{"compound": "gallium nitride (GaN)", "system": "Zn substitutional on Ga next to a Mn substitutional on Ga, charge -1, spin 2, about Cs symmetry, nucleus: Ga with 4 N at 1.92 to 1.96 Å, 3.16 Å from the atom with the most spin, mean of 2 alike", "method": "PBEsol on HSE06 geometries", "remark": "the isotropic part lacks core polarization", "Fermi contact term for ⁶⁹Ga [MHz]": 13.7, "b(⁶⁹Ga) (axial hf term, A∥ = a + 2b) [MHz]": 0.83}
{"compound": "beta-Ga2O3", "space_group": "C2/m", "system": "Ti on Ga's site next to Zn on Ga's site, charge +1, spin 1/2, on the Ga site with 4 O at a mean 1.84 Å and the Ga site with 6 O at a mean 2.00 Å, about C1 symmetry, nucleus: Ga with 4 O at 1.81 to 1.91 Å, 1.91 Å from the atom with the most spin", "method": "HSE06", "remark": "the isotropic part lacks core polarization", "Fermi contact term for ⁶⁹Ga [MHz]": -64.3, "b(⁶⁹Ga) (axial hf term, A∥ = a + 2b) [MHz]": -1.03}